Calculated properties

Within DFT-r2SCAN, Ga4BaO7 in C2/c, #15 is found to have a number of electrons in occupied 5p states per Ba atom of 5.9, a band center ε_5p − E_VBM of occupied Ba states of -10.20 eV, a number of electrons in occupied 4s states per Ga atom of 0.5, a band center ε_4s − E_VBM of occupied Ga states of -5.72 eV, a number of electrons in occupied 4p states per Ga atom of 0.8 and a band center ε_4p − E_VBM of occupied Ga states of -3.31 eV.

ScY4Te5 in I4/mmm, #139 was studied in r²SCAN+rVV10, where its number of electrons in occupied 4d states per Y atom equals 2.3, its number of electrons in occupied 3d states per Sc atom equals 1.9, its centroid of the occupied Sc 3d PDOS (EF = 0) equals -2.99 eV, its number of electrons in occupied 5s states per Te atom equals 1.6, its centroid of the occupied Te 5s PDOS (EF = 0) equals -12.75 eV and its number of electrons in occupied 5p states per Te atom equals 4.5.

Within DFT-r2SCAN, Ag6LaF12 in R-3, #148 is found to have a number of electrons in occupied 4d states per Ag atom of 9.6, a band center ε_4d − E_VBM of occupied Ag states of -1.87 eV, a number of electrons in occupied 5d states per La atom of 0.9, a band center ε_5d − E_VBM of occupied La states of -4.30 eV, a number of electrons in occupied 4f states per La atom of 0.2 and a band center ε_4f − E_VBM of occupied La states of -3.34 eV.

Within DFT-r2SCAN, Cu8SrP4 in I4/m, #87 is found to have a number of electrons in occupied 3d states per Cu atom of 9.7, a centroid of the occupied Cu 3d PDOS (EF = 0) of -3.38 eV, a number of electrons in occupied 3p states per P atom of 4.4 and a centroid of the occupied P 3p PDOS (EF = 0) of -4.10 eV.

Within DFT-r2SCAN, WNbTa2B4 in Amm2, #38 is found to have a number of electrons in occupied 2p states per B atom of 2.5 and a centroid of the occupied B 2p PDOS (EF = 0) of -5.18 eV.

Within DFT-r2SCAN, VFeIrZn in F-43m is found to have a number of electrons in occupied 3d states per Zn atom of 9.9 and a centroid of the occupied Zn 3d PDOS (EF = 0) of -7.43 eV.

AlY5 in P4/mmm, #123 was studied in DFT-r2SCAN, where its number of electrons in occupied 4d states per Y atom equals 2.0, its centroid of the occupied Y 4d PDOS (EF = 0) equals -1.05 eV, its number of electrons in occupied 3p states per Al atom equals 2.3 and its centroid of the occupied Al 3p PDOS (EF = 0) equals -1.78 eV.

Within DFT-r2SCAN, Pd3PtCu4 in P4/mmm is found to have a number of electrons in occupied 4d states per Pd atom of 9.5, a centroid of the occupied Pd 4d PDOS (EF = 0) of -2.53 eV, a number of electrons in occupied 5d states per Pt atom of 9.1, a centroid of the occupied Pt 5d PDOS (EF = 0) of -2.95 eV, a number of electrons in occupied 3d states per Cu atom of 9.7 and a centroid of the occupied Cu 3d PDOS (EF = 0) of -2.14 eV.

Mn3Li4O7 in P-1, #2 was studied in r²SCAN+U, where its number of electrons in occupied 3d states per Mn atom equals 4.9, its band center ε_3d − E_VBM of occupied Mn states equals -3.96 eV, its number of electrons in occupied 2p states per O atom equals 5.1 and its band center ε_2p − E_VBM of occupied O states equals -3.42 eV.

Ga3CuRh4 in Pmmm, #47 was studied in DFT-r2SCAN, where its number of electrons in occupied 4p states per Ga atom equals 2.1 and its centroid of the occupied Ga 4p PDOS (EF = 0) equals -4.35 eV.

Within r²SCAN+rVV10, Bi2Au2CaSr in P-3m1, #164 is found to have a number of electrons in occupied 5d states per Au atom of 9.8, a centroid of the occupied Au 5d PDOS (EF = 0) of -5.05 eV, a number of electrons in occupied 6s states per Bi atom of 1.8, a centroid of the occupied Bi 6s PDOS (EF = 0) of -11.63 eV, a number of electrons in occupied 6p states per Bi atom of 4.3 and a centroid of the occupied Bi 6p PDOS (EF = 0) of -2.98 eV.

Rb2Ag2ThSe4 in C2/m was studied in r²SCAN+rVV10, where its number of electrons in occupied 4p states per Rb atom equals 6.0, its band center ε_4p − E_VBM of occupied Rb states equals -11.12 eV, its number of electrons in occupied 4d states per Ag atom equals 9.8, its band center ε_4d − E_VBM of occupied Ag states equals -3.77 eV, its number of electrons in occupied 6d states per Th atom equals 2.3 and its number of electrons in occupied 5f states per Th atom equals 0.6.

H5O2BF4 in P21/c, #14 was studied in r²SCAN+rVV10, where its number of electrons in occupied 1s states per H atom equals 0.4, its band center ε_1s − E_VBM of occupied H states equals -6.31 eV, its number of electrons in occupied 2p states per B atom equals 0.8, its band center ε_2p − E_VBM of occupied B states equals -4.62 eV, its number of electrons in occupied 2p states per O atom equals 5.0 and its band center ε_2p − E_VBM of occupied O states equals -3.34 eV.

CuMg3Sr in P21/m, #11 was studied in DFT-r2SCAN, where its number of electrons in occupied 3d states per Cu atom equals 9.9 and its centroid of the occupied Cu 3d PDOS (EF = 0) equals -2.98 eV.

Au3Ag2Mg in Cmmm, #65 was studied in DFT-r2SCAN, where its number of electrons in occupied 4d states per Ag atom equals 9.9, its centroid of the occupied Ag 4d PDOS (EF = 0) equals -4.74 eV, its number of electrons in occupied 5d states per Au atom equals 9.8 and its centroid of the occupied Au 5d PDOS (EF = 0) equals -4.64 eV.

TiMnS4 in P2/m, #10 was studied in r²SCAN+rVV10, where its number of electrons in occupied 3d states per Mn atom equals 5.3, its band center ε_3d − E_VBM of occupied Mn states equals -3.82 eV, its number of electrons in occupied 3d states per Ti atom equals 2.6, its number of electrons in occupied 3p states per S atom equals 4.5 and its band center ε_3p − E_VBM of occupied S states equals -3.22 eV.

Within DFT-r2SCAN, Ga3Pd2Y2 in C2/m, #12 is found to have a number of electrons in occupied 4d states per Y atom of 2.0, a centroid of the occupied Y 4d PDOS (EF = 0) of -2.28 eV, a number of electrons in occupied 4d states per Pd atom of 9.2, a centroid of the occupied Pd 4d PDOS (EF = 0) of -3.58 eV, a number of electrons in occupied 4s states per Ga atom of 1.1 and a centroid of the occupied Ga 4s PDOS (EF = 0) of -6.75 eV.

PdYCa2Ba in P4/mmm, #123 was studied in DFT-r2SCAN, where its number of electrons in occupied 5p states per Ba atom equals 6.0, its centroid of the occupied Ba 5p PDOS (EF = 0) equals -14.47 eV, its number of electrons in occupied 4d states per Y atom equals 2.1, its centroid of the occupied Y 4d PDOS (EF = 0) equals -1.21 eV, its number of electrons in occupied 4d states per Pd atom equals 9.5 and its centroid of the occupied Pd 4d PDOS (EF = 0) equals -3.49 eV.

NiTaSe5 in Cmcm, #63 was studied in r²SCAN+rVV10, where its number of electrons in occupied 3d states per Ni atom equals 8.6, its centroid of the occupied Ni 3d PDOS (EF = 0) equals -2.48 eV, its number of electrons in occupied 5d states per Ta atom equals 3.8, its number of electrons in occupied 4p states per Se atom equals 4.3 and its centroid of the occupied Se 4p PDOS (EF = 0) equals -3.18 eV.

AuCs3Te in P21/m, #11 was studied in r²SCAN+rVV10, where its number of electrons in occupied 5p states per Cs atom equals 6.0, its band center ε_5p − E_VBM of occupied Cs states equals -9.82 eV, its number of electrons in occupied 5d states per Au atom equals 9.9, its band center ε_5d − E_VBM of occupied Au states equals -3.32 eV, its number of electrons in occupied 5s states per Te atom equals 1.8 and its band center ε_5s − E_VBM of occupied Te states equals -10.11 eV.

Within DFT-r2SCAN, FeLa2BaN4 in Cmcm, #63 is found to have a number of electrons in occupied 3d states per Fe atom of 6.1, a centroid of the occupied Fe 3d PDOS (EF = 0) of -3.87 eV, a number of electrons in occupied 2p states per N atom of 4.1 and a centroid of the occupied N 2p PDOS (EF = 0) of -2.41 eV.

Y4Cu3Sb8 in I-42m was studied in DFT-r2SCAN, where its number of electrons in occupied 4d states per Y atom equals 2.2, its centroid of the occupied Y 4d PDOS (EF = 0) equals -2.77 eV, its number of electrons in occupied 3d states per Cu atom equals 9.7, its centroid of the occupied Cu 3d PDOS (EF = 0) equals -3.42 eV, its number of electrons in occupied 5s states per Sb atom equals 1.6 and its centroid of the occupied Sb 5s PDOS (EF = 0) equals -9.57 eV.

Ga2Pd8Se in C2/m, #12 was studied in DFT-r2SCAN, where its number of electrons in occupied 4p states per Se atom equals 4.2 and its centroid of the occupied Se 4p PDOS (EF = 0) equals -5.64 eV.

Within r²SCAN+U, MoZnF5 in C2/c, #15 is found to have a number of electrons in occupied 3d states per Zn atom of 9.9, a band center ε_3d − E_VBM of occupied Zn states of -4.76 eV, a number of electrons in occupied 4d states per Mo atom of 3.8, a band center ε_4d − E_VBM of occupied Mo states of -2.44 eV, a number of electrons in occupied 2p states per F atom of 5.7 and a band center ε_2p − E_VBM of occupied F states of -4.46 eV.